Simulation summary

Zr2VCrGe2 (Immm) | LDA (remark: doubtful: it includes the strain energy of another functional's geometry) | E_mix (ref. ZrVGe and ZrCrGe, both I4/mmm): 34.68 meV atom⁻¹